Calculated properties

With PBEsol on HSE06 geometries, we obtain for the mean line of the regular Ga atoms inside the amorphous InGaZn4O7 in a stack of amorphous Al2O3 on amorphous InGaZn4O7 (remark: one small model of the interface) a σ of the initial-state Ga 2p core-level shifts over atoms of 0.23 eV. With PBEsol on HSE06 geometries, we obtain for the mean line of the regular Ga atoms inside the GaP in a stack of commensurately grown GaP on the (001) surface of silicon (remark: one small model of the interface) a σ of the initial-state Ga 2p core-level shifts over atoms of 0.02 eV. Calculations on the mean line of the regular Ga atoms inside the GaN in a stack of fully strained Al₀.₂₅Ga₀.₇₅N epilayer on GaN(0001) with PBEsol on HSE06 geometries (remark: one small model of the interface; the alloy is an ordered stand-in) yield a σ of the initial-state Ga 2p core-level shifts over atoms of 0.02 eV. Calculations on the mean line of the regular Ga atoms inside the β-Ga2O3 in a stack of amorphous Al₂O₃ film on a β-Ga₂O₃(-201) substrate with PBEsol on HSE06 geometries (remark: one small model of the interface; the glass has partly ordered) yield a σ of the initial-state Ga 2p core-level shifts over atoms of 0.08 eV.